Simulation summary

DFT-r2SCAN predicts that Zn3BeS4 [I-42m] has an elastic constant (C11) of 120 GPa, an elastic constant (C12) of 65.1 GPa, an elastic constant (C13) of 65.3 GPa, an elastic constant (C33) of 118 GPa, an elastic constant (C44) of 56.9 GPa and an elastic constant (C66) of 57.2 GPa. r2SCAN+SOC gives n-type conduction in Ruddlesden-Popper Ba₂PbO₄ a Seebeck coefficient at 600 K (doping 1e+18 per cm³) of -489 μV/K, a Seebeck coefficient at 600 K (doping 1e+19 per cm³) of -294 μV/K and a Seebeck coefficient at 600 K (doping 1e+20 per cm³) of -124 μV/K.